First-principles data

formula	space group	functional	CIELAB lightness L*	a* coordinate in CIELAB color space	CIELAB b* (+ yellow, − blue)	CIELAB chroma C*
Fe3Co4Ge	P4/mmm	r²SCAN	80	1	3	3
AsBaBiPt₂	P2₁/m, No. 11	r²SCAN	71	4	4	6